{"compound": "K2NaRhI4Br2", "space_group": "C2/m", "method": "r²SCAN", "mean distance from the K site to its 9 nearest neighbours [Å]": 3.786}